Simulation summary

| compound | symmetry | system | method | result | expt. |
|---|---|---|---|---|---|
| potassium hexaboride | Pm-3m, no. 221 | - | r2SCAN | energy of formation -0.08 eV/atom | - |
| molybdenum(III) iodide | Pmmn, no. 59 | (011) surface | r²SCAN+rVV10 | ionization energy 5.84 eV | - |
| rock-salt hafnium(IV) carbide | - | - | r²SCAN+rVV10 | density 12.74 g/cm³; cohesive energy 8.32 eV/atom; states at Fermi level 0.116 per eV per atom | density 12.7 g/cm³ (face-centred cubic, theoretical density), cohesive energy 380 kcal/mol |
| La2Gd2Cu2ZrTiO12 | P21 | - | r²SCAN+U | computed least direct gap 1.72 eV | - |